DFT results

According to harmonic transition-state theory on optB88-vdW//rev-vdW-DF2, the elementary step *Ru(tmm)(CO)3 → *Ru(CO)3 + *tmm over Ru(0001) (tmm: trimethylenemethane) (remark: the same calculation in rev-vdW-DF2 missed its lab check on barriers; DFT didn't follow the whole path) has a log10 of the forward rate constant in s⁻¹ at 200 °C of 7.6, a log10 of the forward rate constant in s⁻¹ at 300 °C of 8.4, a log10 of the forward rate constant in s⁻¹ at 400 °C of 9.0, a log10 k_b (s⁻¹ per site, unit coverages) at 300 °C of -1.2 and a base-10 logarithm of the reactive sticking coefficient at 300 °C of 0.0. According to harmonic transition-state theory on RPBE//rev-vdW-DF2, CCHCHC* dissociation into CHCHC* and C* on Mo(321) has a log10 of the forward rate constant in s⁻¹ at 200 °C of 4.9, a log10 of the forward rate constant in s⁻¹ at 300 °C of 6.3, a log10 of the forward rate constant in s⁻¹ at 400 °C of 7.3 and a log10 k_b (s⁻¹ per site, unit coverages) at 300 °C of 4.6.